DFT results

MnAl<sub>2</sub>TiO<sub>6</sub> (R3) | r2SCAN+U | formation energy -3.06 eV per atom